DFT results

r2SCAN+rVV10 gives I41/amd TiO2(112) on top of P63mc ZnO(11-20) a separation work of 1.63 J/m^2, a smallest cross-interface atomic separation of 1.91 Å and an interface dipole Δ of 1.20 eV.
r2SCAN+rVV10 gives I4/mmm Cs2HgO2(110) on top of P63mc ZnO(11-20) a separation work of 0.815 J/m^2, a smallest cross-interface atomic separation of 1.92 Å and an interface dipole Δ of -2.33 eV.
HSE06 + SOC gives the AlxGa1−xN (x = 0.9375)/GaN heterojunction (substrate: Al0.6875Ga0.3125N(10−10)) a CBM of GaN relative to Al0.9375Ga0.0625N of -1.09 eV, a calculated band gap Eg of Al0.9375Ga0.0625N of 5.37 eV and a calculated band gap Eg of GaN of 3.41 eV.
r2SCAN+rVV10 with HSE06 band edges gives F-43m BN(110)/I-42d SiO2(001), lattice match 3 a VBM of BN relative to SiO2 of 2.33 eV and a CBM of BN relative to SiO2 of 0.298 eV.
r2SCAN+rVV10 with HSE06 band edges predicts that Pm-3m Ca3BiN(110)/Fd-3m Ge(110) has a VBM of Ca3BiN relative to Ge of -0.197 eV and a CBM of Ca3BiN relative to Ge of -0.160 eV.
r2SCAN+rVV10 predicts that I41/amd Sn(100) on top of Im-3m Ta(110) has a separation work of 2.87 J/m^2, a smallest cross-interface atomic separation of 2.79 Å and a junction contact potential of -0.736 eV.
r2SCAN+rVV10 predicts that P4/mcc TaTe4(100) on P6422 TaSi2(10-10) has a separation work of 1.44 J/m^2, a smallest cross-interface atomic separation of 2.53 Å and a junction contact potential of 1.03 eV.
r2SCAN+rVV10 with HSE06 band edges gives WSi2N4/MoSe2 bilayer a CBM of WSi2N4 relative to MoSe2 of 0.831 eV.
r2SCAN+rVV10 gives P6/mmm TaB2(10-11) on P-31c Ti3O(0001) a separation work of 4.49 J/m^2, a smallest cross-interface atomic separation of 2.12 Å and a junction contact potential of -0.138 eV.
r2SCAN+rVV10 with HSE06 band edges predicts that Fm-3m SnTe(100)/P21/c TaON(11-1) has a VBM of SnTe relative to TaON of 2.69 eV and a CBM of SnTe relative to TaON of -0.137 eV.
HSE06 with spin-orbit coupling where it matters, over all directions predicts that ordered Ga0.5Al0.5P in P-4m2, No. 115 has a CBM effective mass of 0.45 mₑ.
r2SCAN+rVV10 with HSE06 band edges predicts that Cm ScAl3N4(010) [wurtzite (11-20)]/P63mc AlN(11-20) has a VBM of ScAl3N4 relative to AlN of -0.00118 eV and a CBM of ScAl3N4 relative to AlN of -0.606 eV.
r2SCAN+rVV10 gives Im-3m K(111) on P63/mmc BN(0001) a smallest cross-interface atomic separation of 3.40 Å and an interface dipole Δ of 0.665 eV.
r2SCAN+rVV10 with HSE06 band edges predicts that P31c Si3N4(10-10)/Fm-3m CeO2(110) has a VBM of Si3N4 relative to CeO2 of 1.80 eV and a CBM of Si3N4 relative to CeO2 of 4.46 eV.
r2SCAN+rVV10 gives Pnma Ru4Si3(001) on top of P-6m2 TaN(11-20), lattice match 2 a separation work of 3.71 J/m^2, a smallest cross-interface atomic separation of 2.03 Å and a junction contact potential of -0.00952 eV.
r2SCAN+rVV10 gives R3m RbIO3(11-20) on top of P-3m1 CaMg2N2(0001) a separation work of 0.770 J/m^2, a smallest cross-interface atomic separation of 1.93 Å and an interface dipole Δ of 0.397 eV.
r2SCAN+rVV10 gives Fm-3m Ag(111) on Pmc21 ScAlN2(100) [wurtzite (11-20)] (remark: this method failed a lab check: work of separation) a separation work of 1.28 J/m^2.
r2SCAN+rVV10 gives CuZn(110)/PbWO4(001) (remark: this method failed a lab check: a work of adhesion's change between two substrates) an ideal work of separation (W_sep) of 0.480 J/m^2, a work of adhesion (lesser of the work of separation and twice the metal surface energy) of 0.475 J/m^2 and a contact angle of 135 degrees.
r2SCAN+rVV10 gives Cr(110)/NaTaO3(010) an equilibrium interfacial distance d0 of 1.44 Å.
r2SCAN+rVV10 gives two-layer Ta2NiS6 a normal interface stiffness (Knn) of 60.2 GPa/nm, a shear stiffness of 23.9 GPa/nm and a van der Waals gap (nucleus to nucleus) of 2.42 Å.
r2SCAN with HSE06 band edges predicts that CoZr/a-Al2O3 (remark: a learned potential made the glass; doubtful) has a ΦBp of 4.71 eV.
r2SCAN+rVV10 predicts that Pm-3m KZnF3(110) on top of Fd-3m Si(100), lattice match 4 has a smallest cross-interface atomic separation of 1.77 Å.
r2SCAN+rVV10 gives I41/amd Sn(110) on top of R-3m PdCoO2(01-12), lattice match 2 a separation work of 1.53 J/m^2, a smallest cross-interface atomic separation of 2.13 Å and a junction contact potential of -0.506 eV.
As measured, Pt on C (diamond) has a Schottky barrier for holes of 2 eV (film, boron-doped, oxidised surface). r2SCAN+rVV10 with HSE06 band edges gives a Fm-3m Pt(100) contact to Fd-3m C(100) (remark: this method failed a lab check: a barrier's change between two metals on one substrate) a ΦBn of 4.39 eV and a ΦBp of 0.910 eV.
r2SCAN+rVV10 gives Pm-3m Ti3AlN(100) on P63/mmc CaIn2P2(0001), fit 2 (remark: this method failed a lab check: work of separation) a separation work of 2.03 J/m^2.
r2SCAN+rVV10 gives Pnma YScO3(001) on top of Fd-3m Ge(110) a separation work of 1.55 J/m^2, a smallest cross-interface atomic separation of 1.93 Å and an interface dipole Δ of -1.37 eV.
r2SCAN+rVV10 gives Ccce AuSn4(001) on top of F-43m AlSb(110) a smallest cross-interface atomic separation of 2.53 Å and an interface dipole Δ of -0.251 eV.
r2SCAN+rVV10 gives two-layer HfSiTe (remark: this method failed a lab check: work of separation) an interfacial work of separation of 0.438 J/m^2.
r2SCAN+rVV10 predicts that P63/mmc GaS(0001) on Pnma SnS(100) has a separation work of 0.291 J/m^2, a smallest cross-interface atomic separation of 3.50 Å and an interface dipole Δ of -0.0234 eV.
HSE06 + SOC gives the Ge/InxAl1−xP (x = 0.0625) heterojunction (substrate: In0.25Ga0.75P(110)) (remark: this method failed a lab check: barrier for electrons) a CBM of In0.0625Al0.9375P relative to Ge of -0.164 eV.
r2SCAN+rVV10 predicts that F-43m BN(111)A on top of P4bm Ba2TiSi2O8(100), lattice match 2 has a smallest cross-interface atomic separation of 1.42 Å.
r2SCAN+rVV10 gives P4/nmm SrHBr(001) on top of Pnnm RuSb2(101) a separation work of 0.277 J/m^2, a smallest cross-interface atomic separation of 3.17 Å and an interface dipole Δ of -0.292 eV.